Simulation summary

formula, system, theory, remark, result
α-cristobalite SiO2(101) with 4.9 single silanols per nm², "band of the antisymmetric Si-O stretch of O bonded to two Si (one mode per cell) at the reacting site after the step O-H* + SiH2I2 → O-SiH2I* + HI, 1.6 nm² cell", GGA-PBEsol, "not checked against measurements; the product may have lower forms; rough, from few k-points", "infrared intensity per cell, sum of the two in-plane polarizations 150 km/mol"
otherwise H-terminated Si(110), "band of the antisymmetric Si-H stretch of SiH3 bonded to Si (2 modes per cell) at the reacting site before the step Si2H5* → SiH* + SiH4(g) (at two bonded surface atoms (Si-Si2H5 and Si-H)), simulation cell of 1.3 nm²", rev-vdW-DF2, not checked against measurements, absolute IR intensity A per cell (E-field perpendicular to the surface) 44 km/mol